Calculated properties

Q: What does HSE06 on r²SCAN geometries give for an In atom (bonded to 6 O; 2.42 Å from the defect) at interstitial H (charge -1; as a hydroxyl; nearest metals Zn at 2.3 Å, In at 2.4 Å, Zn at 2.4 Å, Zn at 2.5 Å and Zn at 2.8 Å) in InGaZnO₄ in the amorphous state (remark: such values missed their lab check, which had only other elements; a learned potential made the glass; it may ionize in a larger cell; metals trap two of the electrons, and in HSE06 such forms are almost never as stable as charge +1; includes a lasting rearrangement of the glass)?
A: The ¹¹⁵In NQCC (C_Q) is -148 MHz.

Q: What does scalar-relativistic r²SCAN give for the Si–Ir pair (neutral atoms, isolated) (lowest electronic state found, relative to the separated-atom limit) (remark: not checked against measurements)?
A: The interaction energy at a separation of 0.25 Å is 10037.5 eV, the interaction energy at a separation of 0.3 Å is 6411.1 eV, the interaction energy at a separation of 0.35 Å is 4303.8 eV, the interaction energy at a separation of 0.4 Å is 2995.3 eV, the interaction energy at a separation of 0.45 Å is 2127.1 eV and the interaction energy at a separation of 0.5 Å is 1534.8 eV.

Task: estimate the HSE06 on r²SCAN geometries result for a Zn atom (bonded to 4 O at 1.92 to 2.03 Å) in amorphous mixed oxide of indium, gallium and zinc in the atomic proportions 1:3:2 (sample 2, generated by quenching, no defect introduced) (remark: such values missed their lab check; a learned potential made the glass).
Answer: nuclear quadrupole coupling constant C_Q of ⁶⁷Zn 24.7 MHz

Task: estimate the r²SCAN+rVV10 result for the band of the Si-H stretch of SiH2 bonded to Ge and Si (one mode per cell) at the reacting site after the step Si2H6(g) → Si2H5* + H* (at the two atoms of one dimer (bare Si and bare Ge)) on pristine Si(001)(2×1) (2.4 nm² per periodic cell) (remark: the product may have lower forms).
Answer: mean length of the bonds involved in the stretch 1.488 angstrom and Cartesian spring constant between the bonded atoms along the internuclear axis 16.4 eV/Å²

Q: What does r²SCAN+rVV10 give for the monoclinic P21/c phase of ZrO₂ with 3.12% of the O atoms removed for charge compensation and 12.5% of the cations replaced by Y, layer by layer, in adjacent cation planes normal to the b axis of the ferroelectric phase (relaxed lattice, Zr₂₈Y₄O₆₂ simulation cell)?
A: The mass per unit volume is 5.684 g/cm^3 and the effective polar phonon frequency is 338 1/cm.

Task: estimate the B3LYP-D4/C-PCM result for Si(NH₂)₃–N(CH₃)₂ in aqueous solution (before the bond indicated by the dash is attacked).
Answer: d(Si–N) for the bond to the leaving group 1.728 angstrom

Q: What does rev-vdW-DF2 give for the reaction Ti(CH3CH(CH3)O)3N* → Ti(CH3CH(CH3)O)2N* + CH3CH(CH3)O* on N/Ti-terminated TiN(100) (remark: this method puts whole depositions too far uphill)?
A: The surface reaction energy ΔE, each adsorbate in its own cell is 0.67 eV.

Task: estimate the DFT (r2SCAN) result for InGaZnO4 (R3m) with Sn on 11.1% of the In sites (1.4×10²¹ cm⁻³) (crystal with Ga and Zn in separate layers, periodic array of neutral dopants, at the undoped r2SCAN lattice, no spin-orbit coupling) (remark: the same calculation in HSE06 missed its lab check).
Answer: computed band gap change of the undoped host at the same electron concentration in a jellium background -0.002 eV, shift of the absorption edge to higher energy in the dopant-free host with the same number of extra electrons in jellium 1.355 eV, optical effective mass of the undoped host with the same number of electrons added in a jellium background 0.465 m_0 and unscreened ħω_p (undoped host, same electron count, jellium background) 2.01 eV

Task: estimate the rev-vdW-DF2 result for cyclo-CH(SiH₃)CHCHCHCH adsorbed on the Co/Si-terminated CoSi(100) surface (remark: some starts fell apart, so it may be short-lived).
Answer: max. C-C bond length (adsorbate) 1.54 angstrom

Task: estimate the rev-vdW-DF2 result for the reaction Ru(CH2CHCHCH2)(PhEt)* → Ru(CH2CHCCH2)(PhEt)* + H* on Ru(10-15) (PhEt: ethylbenzene) (remark: this method missed its lab check).
Answer: activation energy (Ea) relative to the adsorbed reactant state 0.65 eV and transition-state level on the energy profile, with the gas-phase reactant as zero -3.86 eV

Task: estimate the a mean-field microkinetic model on optB88-vdW//rev-vdW-DF2 (worse than guessing on published processes) result for thermal ALD, film: MoSi₂, starting surface: tetragonal MoSi₂(112), Si-terminated, pulse sequence: MoF₆, SiH₃Cl (doses: 10 Pa for 2 s then 100 Pa for 10 s, with 5 s purges) (remark: this model missed its lab check; some by-products' volatility is assumed; saturation is unsure, as dense layers rebuild the surface; no growth of MoSi2; that may be false, as this functional puts deposition too far uphill).
Answer: net growth per cycle (GPC) of Mo at 300 °C -0.043 atoms/nm² and net growth per cycle (GPC) of Si at 300 °C -0.085 atoms/nm²

Task: estimate the optB88-vdW//r²SCAN+rVV10 result for MoO2Cl2 adsorbed on a full inhibitor layer of acetylacetone (enol) (bound by Hacac → C5H7O2* + H*; 2.6 per nm²), less one molecule per cell, on clean TiSi₂(001) with the C54 structure (in-plane cell area 1.57 nm²) (remark: not checked against measurements; the slab has a lower form).
Answer: ΔE_ads for the molecularly adsorbed state (negative = stable) -4.12 eV

Q: What does RPBE on rescaled rev-vdW-DF2 geometries give for F replacing one Ni atom at a depth of 0.7 Å in Ni-terminated δ-Ni₂Si(100) (b < a < c setting, F relaxes off-site) (remark: the same calculation in rev-vdW-DF2 missed its lab check on pure metals; the clean slab may be magnetic)?
A: The substitution energy with F referenced to HF(g) − ½ H₂(g) and Ni to ferromagnetic bulk Ni is -0.12 eV.

Task: estimate the DFT (r2SCAN) result for interstitial H in amorphous In-Zn oxide (In:Zn = 1:1) (mean over samples) (remark: a learned potential made the glass; not checked against measurements; the RPA puts such levels lower in energy).
Answer: E_CBM − ε(+1/-1) for the lowest-energy site at each q (hydride only at q = -1) -1.24 eV

Q: What does detailed balance with unit sticking on rev-vdW-DF2 give for HF adsorbate on the silicon-terminated (112) face of tetragonal-phase WSi₂ (remark: this method missed its lab check on binding energies)?
A: The log10 of the rate constant for desorption in s⁻¹ at 200 °C is 11.5, the log10 of the rate constant for desorption in s⁻¹ at 300 °C is 11.8 and the log10 of the rate constant for desorption in s⁻¹ at 400 °C is 12.1.

Q: What does scalar-relativistic PBE0 give for the Mo–Hg pair (neutral atoms, isolated) (lowest electronic state found, relative to the separated-atom limit) (remark: not checked against measurements)?
A: The interaction energy at a separation of 0.4 Å is 7683.2 eV, the interaction energy at a separation of 0.45 Å is 5357.5 eV, the interaction energy at a separation of 0.5 Å is 3820.2 eV, the interaction energy at a separation of 0.6 Å is 2096.0 eV, the interaction energy at a separation of 0.7 Å is 1221.9 eV and the interaction energy at a separation of 0.8 Å is 725.4 eV.

Q: What does r²SCAN+rVV10 give for CoCp(CO)2 adsorbed on fluorinated monoclinic HfO2(001), with 7.6 bridging F per nm² (adsorbed without dissociation, 0.95/nm²) (remark: one of several forms of this termination; the surface is metastable, as it has a lower form)?
A: The q_ads (Bader, net) is 0.06 e and the adsorption-induced vacuum level shift is -1.44 eV.

Task: estimate the ωB97M-V//ωB97X-D3(BJ) result for the gas-phase dissociation SH(OEt)⁺ → S(OEt) + H⁺ (remark: not checked against measurements).
Answer: ΔE_diss(0 K) 8.05 eV

Task: estimate the DFT-PBEsol result for the band of the Si-O stretch of O bonded to two Si (mixed with the O-Si stretch of SiH3 bonded to O; one mode per cell) at the reacting site after the step O-H* + SiH3(NiPr2) → O-SiH3* + HNiPr2 on a-SiO₂ terminated by OH at an areal density of 4.1 nm⁻² (1.5 nm² per periodic cell) (remark: one small patch, and a learned potential made the glass; the product may have lower forms).
Answer: mean length of the bonds involved in the stretch 1.619 angstrom

Q: What does harmonic transition-state theory on RPBE//rev-vdW-DF2 give for the reaction Mo((CH3)3CN)2(N(CH3)2)(NH2)* + H* → Mo((CH3)3CN)2(NH2)* + HN(CH3)2* on Mo/N-terminated β-Mo2N(001) (remark: the program warned about an electronic state; the saddle is only one stage's, and another may be higher; DFT didn't follow the whole path)?
A: The log10 of the forward rate constant in s⁻¹ at 200 °C, per site at unit coverages is -4.2, the log10 of the forward rate constant in s⁻¹ at 300 °C, per site at unit coverages is -1.2, the log10 of the forward rate constant in s⁻¹ at 400 °C, per site at unit coverages is 0.9 and the log10 of the backward rate constant in site⁻¹ s⁻¹ at 300 °C and unit coverages is 1.0.

Q: What does CCSD(T)//ωB97X-D3(BJ) give for electron-induced dipolar dissociation (DD) of an isolated IBr molecule into I⁺ and Br⁻ (remark: not checked against measurements)?
A: The thermochemical threshold at 0 K is 8.67 eV.

Task: estimate the r²SCAN ΔSCF result for an O atom (bonded to 2 Hf at 2.18 to 2.22 Å and 2 Mo at 2.19 to 2.25 Å; 1.7 Å into the monoclinic HfO2(010) from the electrode's outer plane) in a stack of m-HfO₂(010) between two Mo(110) contacts (5.6 extra O/nm²) (remark: atoms' shifts narrowly missed their lab check; one small model of the interface; the oxide's binding energies are probably too high).
Answer: XPS binding energy of O 1s with respect to the Fermi level, calibrated to a single experimental line 530.62 eV

Q: What does transition-state theory on RPBE with r²SCAN+rVV10's prefactor give for an Al monomer on Ag(111) (remark: the same calculation in r2SCAN+rVV10 missed its lab check on barriers; only a scale, as the barrier is under 3 kT)?
A: The hopping rate per path in the easiest direction at 25 °C is 3.8e+11 s⁻¹, the hopping rate per path in the easiest direction at 100 °C is 5.5e+11 s⁻¹, the hopping rate per path in the easiest direction at 250 °C is 8.5e+11 s⁻¹ and the hopping rate per path in the easiest direction at 400 °C is 1.1e+12 s⁻¹.

Q: What does rev-vdW-DF2 give for a parallel bilayer of BN in Ab Bc stacking (under a vertical pressure of 1 GPa, sites lettered from the bottom, anions in capitals) (remark: not checked against measurements)?
A: The Δφ (electrostatic potential in vacuum, above minus below) is 164.9 mV, the interlayer shear mode of rigid layers is 39.7 1/cm, the LB mode frequency (rigid-layer approximation) is 100.5 1/cm and the average electrostatic potential at the top-layer atoms relative to the bottom-layer atoms is 160.0 mV.

Task: estimate the PBE0-D3(BJ) result for the gas-phase reaction Al(CH3CH(CH2)CH3)2(iPr-amd) → Al(CH3CH(CH2)CH3)(iPr-amd)(CH3) + CH3CHCH2 (iPr-amd: N,N'-diisopropylacetamidinate).
Answer: transition-state imaginary frequency, given as a positive number 423 1/cm, breaking C–C bond length in the transition state 2.222 angstrom, r(Al···C) of the scissile bond in the transition structure 2.075 angstrom and r(Al···C) of the newly forming bond in the transition structure 2.225 angstrom

Q: What does HSE06 on r²SCAN geometries give for an O atom (bonded to 1 In and 2 Zn; 3.42 Å from the defect) at interstitial H (charge +1; as a hydroxyl; nearest metals Zn at 2.5 Å, Zn at 2.6 Å, In at 2.7 Å, In at 2.8 Å and Ga at 2.9 Å) in amorphous mixed oxide of indium, gallium and zinc in the atomic proportions 1:1:2 (remark: such values missed their lab check; a learned potential made the glass; includes a lasting rearrangement of the glass)?
A: The electric quadrupole coupling constant C_Q of the O-17 nucleus is -2.51 MHz.

Q: What does RPBE//r²SCAN+rVV10 give for the reaction Zn* + 2 F* + 2 H2(g) → Zn vacancy + ZnH2(g) + 2 HF(g) at a top Zn atom (originally bonded to 4 F and 1 O) on fluorinated ZnO(10-10) in the wurtzite structure, 11.9×10¹⁴ F/cm² (1.34 nm² slab cell) (remark: r2SCAN+rVV10 missed its lab check on which materials etch; the surface is metastable, as it has a lower form)?
A: The overall energy of reaction per atom etched is 2.28 eV.

Task: estimate the ωB97M-V//ωB97X-D3(BJ) result for gaseous IrF2Cl2 (name: dichlorodifluoroiridium) (remark: a ground state's spin is unsure; spin-contaminated).
Answer: energy of the optimised cation relative to the vertically ionised molecule -0.62 eV

Q: What does PBEsol + Landauer transport give for a Σ19 (116)[1-10] symmetric tilt bicrystal of bcc Mo with Mn at the grain boundary (dopant on Mo site, 3.27 dopant atoms/nm²) (remark: the same calculation in r2SCAN missed its lab check on pure metals' clean boundaries; what a magnetic solute adds depends strongly on the functional; the functionals differ on the solute's moment; may not be converged; the boundary changed form in its last relaxation; its magnetic state is unsure)?
A: The change in specific resistance relative to the clean grain boundary is -0.161 fΩ m², the ASR (area-specific resistance) is 0.659 fΩ m², the electron reflection coefficient R (mean) is 45.6 % and the areal Landauer conductance is 0.6922 ×10¹⁵ S/m².

Task: estimate the transition-state theory on rev-vdW-DF2//r²SCAN+rVV10 result for the reaction Co(CO)3(NO) → Co(CO)2(NO)* + CO on NH₂/NH-terminated amorphous Si₃N₄ (4.3 NH₂/nm², 4.3 NH/nm²) (10 Pa gas pressure, 1.16 nm² cell) (remark: not checked against measurements; its edge-sharing tetrahedra may be unusually reactive; one patch of a glass that a learned potential made; the slab has a lower form).
Answer: Ea for desorption of the gaseous product (Arrhenius, 250 °C) 0.11 eV and log10 of the rate coefficient for desorption of the gaseous product in s⁻¹ at 250 °C 12.9

Task: estimate the B2GP-PLYP-D3(BJ)//ωB97X-D3(BJ) result for the gas-phase dissociative electron attachment e⁻ + AlMe2(iBu) → AlMe(iBu)⁻ + CH3 (remark: not checked against measurements).
Answer: thermochemical threshold at 0 K 2.55 eV

Task: estimate the DFT (r2SCAN) result for TaN (space group Fm-3m, #225) (shear plane (110), shear direction [1-10], remaining stresses zero) (remark: in r2SCAN the structure is unstable, or nearly so, even before it's strained).
Answer: d(Ta–N) of the most stretched bond at shear strain γ = 13% 2.387 angstrom, d(Ta–N) of the most stretched bond at shear strain γ = 14% 2.405 angstrom and d(Ta–N) of the most stretched bond at shear strain γ = 17.5% 2.480 angstrom